Simulation summary

hybrid DFT (HSE06) gives lead substituting for germanium in BaPdGeSi₂ (I4mm) (1 out of 5) a density of states within about 0.4 eV of the Fermi energy of 0.293 states/eV per atom.
PBEsol+SOC predicts that PrRu4As12 (Im-3) has a density of states within about 0.4 eV of the Fermi energy of 0.680 states/eV per atom, a largest atomic spin magnetic moment of 1.826 μB and a maximum on-site orbital magnetic moment (absolute value) of 1.543 μB.
DFT (PBEsol) gives a neutral missing cadmium atom (site 6 of 7) in Cd₇SnS₂Se₆ (Cm) (supercell of 32 atoms) (remark: doubtful: it relaxed to a cell whose proportions differ from the given one's by over 8%) a density of states within about 0.4 eV of the Fermi energy of 0.187 states/eV per atom.
hybrid DFT (HSE06) predicts that a neutral Sb-on-As antisite (next to 6 Hf) in Hf3ZrSb2As2 (P3m1) (32-atom cell) has a density of states within about 0.4 eV of the Fermi energy of 0.235 states/eV per atom.
DFT-LDA predicts that LaScNiP₂ (lanthanum scandium nickel phosphide) (P6₃mc) (remark: doubtful: the average over energy may be far from the value at the Fermi level itself, and can even change the other way) has a density of states within about 0.4 eV of the Fermi energy of 0.272 states/eV per atom.
DFT (PBEsol) predicts that In substituting for Al (site 2 of 3) in TaIr4Al5 (P4/mmm) (1 in 20) has a density of states within about 0.4 eV of the Fermi energy of 0.278 states/eV per atom.
N12 predicts that Ti₃Mo₂Si₃ (titanium molybdenum silicide) (Amm2) has a density of states within about 0.4 eV of the Fermi energy of 0.795 states/eV per atom.
r²SCAN+rVV10+SOC predicts that indium substituting for silicon (site 3 of 3) in Y₂Ir₃Si₅ (yttrium iridium silicide) (C2/c) (1 out of 20) has a density of states within about 0.4 eV of the Fermi energy of 0.322 states/eV per atom.
DFT (r2SCAN) gives a neutral In-on-P antisite (4-fold site) in In2BNP2 (P3m1) (24-atom cell) a density of states within about 0.4 eV of the Fermi energy of 0.152 states/eV per atom.
OFR2 gives La substituting for Sr in SrCa2Cu2 (P4/mbm) (1 in 6) a density of states within about 0.4 eV of the Fermi energy of 0.716 states/eV per atom.
DFT (PBEsol) gives Heusler NbCo₂Ga a density of states within about 0.4 eV of the Fermi energy of 0.525 states/eV per atom, a spin polarization near EF of 7.54 %, a largest atomic spin magnetic moment of 0.986 μB, a MCA energy (positive for easy-axis anisotropy) of 0.000 meV/atom, a magnetocrystalline anisotropy energy per unit volume (positive values favor an easy axis) of 0.000 MJ/m³ and a μ_orb of the most magnetic element of 0.035 μB.
hybrid DFT (HSE06) gives a neutral missing tantalum atom in Ta-W-Mo compound TaW₅Mo₂ (I4/mmm) (supercell of 32 atoms) a density of states within about 0.4 eV of the Fermi energy of 0.412 states/eV per atom.